Calculated properties

formula & space group & method & remark & ΔE$_f$ [eV per atom] \\
\hline
Sn$_2$Mg$_2$S$_3$Se & No. 25 & AM05 & - & -0.64 \\
MoPd$_2$ & No. 139 & RPA@r²SCAN & - & 0.01 \\
La$_2$Co$_2$PbSi & No. 99 & DFT-HSE06 & - & -0.61 \\
Zn$_2$SnSe$_4$ & No. 111 & PET-MAD-S 1.6 (machine-learned potential) & - & -0.65 \\
Ta$_5$Pt & No. 12 & r²SCAN+SOC & - & -0.30 \\
In$_3$GaN$_4$ & No. 121 & DFT-PBEsol & - & -0.12 \\
NbMoCu$_6$ & No. 123 & MACE-MPA-0 (machine-learned potential) & - & 0.24 \\
HfTi$_5$C$_3$ & No. 157 & TPSS & doubtful: it includes the strain energy of another functional's geometry & -0.68 \\
BaZn2Al2 & P4/mmm & DFT-HSE06 & - & -0.21 \\
LaYGa$_2$Ge$_2$ & No. 164 & rev-vdW-DF2 & doubtful: it includes the strain energy of another functional's geometry & -0.70 \\
YIr$_2$Sn & No. 139 & r²SCAN+rVV10 & - & -0.59 \\
Mg$_6$Au$_2$Pd & No. 164 & r²SCAN+SOC & - & -0.47 \\
CuInGa$_4$Te$_8$ & No. 111 & r²SCAN+rVV10 & - & -0.36 \\
InAlPAs & No. 160 & AM05 & doubtful: it includes the strain energy of another functional's geometry & -0.31 \\
HfCuAl$_5$ & No. 123 & PET-OMat-S (machine-learned potential) & - & -0.24 \\
Pt$_4$ZnCuAl$_2$ & No. 65 & vdW-DF-cx & doubtful: it includes the strain energy of another functional's geometry & -0.81 \\
titanium orthosilicate (TiSiO$_4$) & No. 20 & DFT-r2SCAN & - & -3.09 \\
ZnIn$_4$P$_4$Se & No. 160 & DFT-HSE06 & - & -0.43 \\
Mg$_3$ZnS$_4$ & No. 215 & DFT-PBEsol & - & -1.25 \\
Zn$_2$AsN$_3$ & No. 36 & PET-OMAD-S (machine-learned potential) & - & -0.04 \\
ScPd$_5$Si & No. 123 & PET-MAD-S 1.6 (machine-learned potential) & - & -0.80 \\
Cs2ThAu2Te4 & C2/m & MS0 & - & -1.00 \\
Ag$_3$Cl$_2$At & No. 44 & DFT-PBEsol & doubtful: it relaxed to a cell whose proportions differ from the given one's by over 8% & -0.33 \\
RbHgBiCl$_6$ & No. 149 & DFT-PBEsol & - & -1.16 \\